Calculated properties

Compound; Symmetry; Case; Method; Remark; Result
SrMg2Ag9; C2/m; Zn substituting for Ag (site 1 of 3), 1 in 27; HSE06; -; near-Fermi-level density of states (DOS, window half-width ≈ 0.4 eV) 0.285 states/eV per atom
Cu3 S4 Sb1; Pmn21, No. 31; lead substituting for antimony, on 1 of 4 sublattice sites; PBEsol; -; near-Fermi-level density of states (DOS, window half-width ≈ 0.4 eV) 0.373 states/eV per atom
Ba2 Pt3 Si4 Zn1; P-4m2, No. 115; neutral native silicon interstitial, calculated in a cell of 30 atoms; HSE06; -; near-Fermi-level density of states (DOS, window half-width ≈ 0.4 eV) 0.332 states/eV per atom
Be17Zr2; R-3m; Ti substituting for Zr, 1 in 4; r2SCAN+rVV10; -; near-Fermi-level density of states (DOS, window half-width ≈ 0.4 eV) 0.161 states/eV per atom
Cu1 Pd2 Pt6; P-6m2, No. 187; gallium substituting for platinum (next to 3 Cu and 9 Pt), with 4.17% gallium; MS-B86bl; doubtful; near-Fermi-level density of states (DOS, window half-width ≈ 0.4 eV) 1.204 states/eV per atom
Ta1 W4 Zr1; P63mc, No. 186; -; PBEsol; -; "near-Fermi-level density of states (DOS, window half-width ≈ 0.4 eV) 0.635 states/eV per atom; isotropic shear modulus μ (Hill approximation) 86.37 GPa; VRH Young's modulus 232.1 GPa; maximum phonon frequency at Γ (simulation cell) 271.3 1/cm; excess enthalpy over a mechanical mixture of P63/mmc TaW2 and P63/mmc ZrW2 -6.118 meV per atom; ν_VRH 0.344"
YZn12; C2/m; Mg substituting for Zn (site 3 of 3), 1 in 24; LDA; -; near-Fermi-level density of states (DOS, window half-width ≈ 0.4 eV) 0.233 states/eV per atom
C5 Nb1 Si4; I-4m2, No. 119; -; HISS; -; near-Fermi-level density of states (DOS, window half-width ≈ 0.4 eV) 0.221 states/eV per atom